Simulation summary

Formula; Method; Remark; Result
Fm-3m LaH2(111) on P63/mmc BN(0001); r2SCAN+rVV10; this method failed a lab check: work of separation; ideal work of separation 0.34 J/m²
GaP(110) [F-43m] contacted by Hf3Ge(110) [P42/n]; r2SCAN+rVV10 with HSE06 band edges; this method failed a lab check: a barrier's change between two metals on one substrate; "Schottky barrier to the conduction band 1.20 eV; Schottky barrier to the valence band 1.01 eV"
Lu3Si5 on Si(001), with segregated Li; r2SCAN with HSE06 band edges; this method failed its lab check; "Schottky barrier to the conduction band 0.05 eV; Schottky barrier to the valence band 1.07 eV"
amorphous SiO2/largely crystalline HfO2 with an oxide layer of 75% Y and 25% Ga; r2SCAN with HSE06's opening; a learned potential made the glass; calculated band gap E_g of the slab 5.015 eV
NiSi2 on Si(111), with segregated S; r²SCAN; -; interfacial energy γ 0.44 J/m²
Fd-3m CoAl2O4(100) on Fd-3m Co3O4(100); r2SCAN+rVV10 with HSE06 band edges; -; "VBO (CoAl2O4 relative to Co3O4) -0.17 eV; CBO (CoAl2O4 relative to Co3O4) 1.72 eV"
baddeleyite-type HfO2(001)/CuPd(110) interface; r2SCAN+rVV10; -; separation between the metal and substrate slabs 1.68 Å
Sb2Se3(100) [Pnma]/Sr3As4(110) [Fdd2] heterojunction; r2SCAN+rVV10 with HSE06 band edges; -; "VBO (Sb2Se3 relative to Sr3As4) -0.70 eV; CBO (Sb2Se3 relative to Sr3As4) -0.49 eV"